Q: What does DFT-HSE06 give for a Cl_F center (next to 1 V) in cesium vanadium fluoride (Cs2VF4) (I4/mmm) (substituted fraction x = 1/20) (remark: not the ground state)?
A: The ΔE_sub is 2.05 eV.

Q: What does AM05 give for a Zn_Co center (site 1 of 2) in G-phase Ti6Co7Al16 (substituted fraction x = 1/7) (remark: doubtful: it includes the strain energy of another functional's geometry)?
A: The ΔE_sub is 1.47 eV.

Task: estimate the DFT-r2SCAN result for a Si_Bi center (next to 6 Cu) in intermetallic AuCu5Sn4Bi2 (P3m1) (substituted fraction x = 1/6).
Answer: ΔE_sub 0.32 eV

Q: What does r2SCAN+D3(BJ) give for a Bi_Ge center in Ag2In2GeSe6 (Cc) (substituted fraction x = 1/4) (remark: doubtful: it includes the strain energy of another functional's geometry)?
A: The ΔE_sub is 1.84 eV.

Task: estimate the DFT-PBEsol result for Mn substituting for Ti (3-fold site) in WTiC2 (P31m) (1 in 9).
Answer: ΔE_sub 0.97 eV

Task: estimate the DFT (LDA) result for an Al_Sn center in tin telluride (SnTe) (Pnma) (substituted fraction x = 1/16) (remark: doubtful: it includes the strain energy of another functional's geometry).
Answer: ΔE_sub 0.29 eV

Q: What does DFT-r2SCAN give for Ta substituting for Zr in ZrPd5As (P4/mmm) (1 in 4)?
A: The ΔE_sub is 1.83 eV.

Task: estimate the DFT (LDA) result for a P_O center (site 2 of 4) in Ga2GeO5 (Pnnm) (substituted fraction x = 1/20) (remark: doubtful: it includes the strain energy of another functional's geometry).
Answer: ΔE_sub 6.13 eV

Q: What does MACE-MPA-0 (machine-learned potential) give for a S_Se center in Ga3AlSeTe5 (Cm) (substituted fraction x = 1/5)?
A: The ΔE_sub is 0.03 eV.

Task: estimate the DFT-PBEsol result for an Al_In center (site 2 of 3) in In3B3P5As (P3m1) (substituted fraction x = 1/9).
Answer: ΔE_sub -1.36 eV

Q: What does DFT-r2SCAN give for an I_Br center in cesium thallium titanium bromide (Cs2TlTiBr6) (I4/mmm) (substituted fraction x = 1/18) (remark: doubtful: it includes the strain energy of another functional's geometry)?
A: The ΔE_sub is 0.11 eV.

Task: estimate the BLYP result for Mn substituting for Nb in Nb2C (P-3m1) (1 in 18) (remark: doubtful: it includes the strain energy of another functional's geometry).
Answer: ΔE_sub 1.07 eV

Task: estimate the DFT-HSE06 result for Mo substituting for Ag in orthorhombic AgCNS (Pnnm) (1 in 8) (remark: doubtful: the cell isn't fully relaxed).
Answer: ΔE_sub 2.42 eV

Q: What does DFT-PBEsol give for a Ga_Cd center in cadmium mercury zinc sulfide (CdHgZn2S4) (Pm) (substituted fraction x = 1/4)?
A: The ΔE_sub is 0.56 eV.

Task: estimate the DFT-r2SCAN result for a Bi_In center in Ni3Sn-type Ti3In (substituted fraction x = 1/6).
Answer: ΔE_sub 0.10 eV

Q: What does r2SCAN+rVV10 give for a Ni_Cu center in intermetallic V3Cu2 (I4/mmm) (substituted fraction x = 1/10)?
A: The ΔE_sub is -0.42 eV.

Task: estimate the DFT-HSE06 result for a Lu_Hf center in magnesium hafnium tin oxide (Mg2HfSnO6) (R3) (substituted fraction x = 1/4) (remark: doubtful: the cell isn't fully relaxed).
Answer: ΔE_sub 4.00 eV

Q: What does DFT-r2SCAN give for Bi substituting for S (site 1 of 6) in MgCd2S3 (P3m1) (1 in 18)?
A: The ΔE_sub is 4.15 eV.

Q: What does DFT-PBEsol give for a Cu_Nb center (site 2 of 2) in intermetallic NbIr (Pmma) (substituted fraction x = 1/12)?
A: The ΔE_sub is 1.17 eV.

Task: estimate the PET-OMat-S (machine-learned potential) result for a Ti_Nb center in 1T-NbTe2 (substituted fraction x = 1/9) (remark: doubtful: it includes the strain energy of another functional's geometry).
Answer: ΔE_sub -0.79 eV

Q: What does DFT-PBEsol give for a Ga_Pb center (site 1 of 5) in Pb5Sn2S5Se2 (Cm) (substituted fraction x = 1/15)?
A: The ΔE_sub is 0.80 eV.

Task: estimate the GAM result for Ca substituting for Mg in MgMnSn (P4/nmm) (1 in 8) (remark: doubtful: it includes the strain energy of another functional's geometry).
Answer: ΔE_sub -0.08 eV

Task: estimate the DFT-PBEsol result for a Sc_Ta center in double perovskite Sr2AlTaO6 (substituted fraction x = 1/4) (remark: doubtful).
Answer: ΔE_sub 3.74 eV

Q: What does PET-OMAD-S (machine-learned potential) give for an Ag_In center in intermetallic Hf2Nb2In (I4/mmm) (substituted fraction x = 1/5)?
A: The ΔE_sub is 0.31 eV.